First-principles data

Task: estimate the PBE+D3(BJ) result for AlB3N4 (Pmm2) (1.5 GPa).
Answer: electron effective mass 0.75 m_e

Task: estimate the PBE+D3(BJ) result for W3MoS2Se6 (Pm) (uniaxial [010] strain of +1.5%) (remark: doubtful).
Answer: electron effective mass 0.72 m_e

Task: estimate the rev-vdW-DF2 result for PbMgS2 (R3m).
Answer: electron effective mass 0.54 m_e

Q: What does r²SCAN give for Hf3ZrO8 (C222)?
A: The electron effective mass is 0.65 m_e.

Task: estimate the LAK result for CsBa2PCl2 (P-6m2).
Answer: electron effective mass 0.46 m_e

Task: estimate the PBEsol result for HgZnS2 (P3m1).
Answer: electron effective mass 0.07 m_e

Task: estimate the PBEsol result for Ba2BiTaO6 (R-3) (+1.6% biaxial strain in the (0001) plane, other dimensions held).
Answer: electron effective mass 0.50 m_e

Task: estimate the r²SCAN result for Zn6SeTe5 (P3m1).
Answer: electron effective mass 0.17 m_e

Task: estimate the GLLB-SC result for cubic perovskite PbTiO3 (remark: doubtful).
Answer: electron effective mass 0.87 m_e

Q: What does PBE give for Ba2ZrTiO6 (Fm-3m) (uniaxial [110] strain of +0.5%)?
A: The electron effective mass is 0.61 m_e.

Task: estimate the PBE result for Na3LiI4 (R-3m).
Answer: electron effective mass 0.28 m_e

Q: What does PBEsol give for BaSrZr2O6 (P4/mmm) ((110) plane strained biaxially by -1.6%)?
A: The electron effective mass is 0.48 m_e.

Q: What does PBE give for Sc5InN6 (P-3m1)?
A: The electron effective mass is 0.35 m_e.

Q: What does GLLB-SC give for a sheet of AlSe (-0.75% uniaxial strain along a shortest lattice vector)?
A: The electron effective mass is 0.38 m_e.

Task: estimate the PBEsol result for HfZrTi2O8 (Cm) (under +3.38% shear between [010] and [100]).
Answer: electron effective mass 2.11 m_e

Q: What does WC give for Si3GeO8 (C2) (under +3.38% shear between [010] and [001])?
A: The electron effective mass is 0.62 m_e.